First-principles data

m-hafnium oxide, H–Y complex (H_i–Y_Hf), charge -1, spin 1/2, about C1 symmetry, nucleus: Hf with 7 O at 2.12 to 2.24 Å and 1 H at 2.33 Å, with the most spin; PBEsol on HSE06 geometries (remark: hardly checked against measurements for such a metal; this charge is never the stable one; the orbital term is left out, and may be large; the isotropic part lacks core polarization); ¹⁷⁷Hf Fermi contact hyperfine interaction 3.69 MHz; dipolar ¹⁷⁷Hf hyperfine coupling constant T (A∥ = a_iso + 2T) 6.60 MHz
amorphous In-Zn oxide (In:Zn = 5:1), O atom (bonded to 2 In and 2 Zn; 3.35 Å from the defect) at an O vacancy (charge 0; the missing O was bonded to 2 In and 2 Zn; nearest metals In at 1.6 Å, Zn at 1.9 Å, In at 2.2 Å, Zn at 2.7 Å and In at 3.8 Å); r2SCAN meta-GGA (remark: such values missed their lab check; a learned potential made the glass; it may ionize in a larger cell); ¹⁷O quadrupolar coupling constant C_Q 2.07 MHz; asymmetry parameter η of the electric field gradient tensor 0.66
InAs (110) surface, no adsorbates, etch step (*As)2(*AsF)InF → the surface without it + InF(g) (InF leaving; once the site has reacted with 1 F2), periodic surface cell, 1.57 nm² in area; HSE06-D3(BJ)//r2SCAN+rVV10 (remark: not checked against measurements; a higher saddle may lie on the way; a spin crossing wasn't calculated; it's only for a move to another site; its electronic state is in doubt; the saddle may be that of another motion); activation barrier 1.64 eV; reverse barrier from the adsorbed products 0.71 eV
hydroxylated α-Al2O3(0001) with a bridging OH density of 15.3 nm⁻², band of the bend of CH bonded to two C and Ru (mixed with the C-C stretch of CH bonded to two C and Ru; the 2nd highest in wavenumber of 5 such; 2 modes per cell) at the reacting site after the step O-H* + Ru(EtCp)2 → O-Ru(EtCp)* + EtCpH, computational cell 1.4 nm² in area; rev-vdW-DF2 (remark: such values missed their lab check in r2SCAN+rVV10; the product may have lower forms); intensity-weighted mean harmonic frequency 1185 cm-1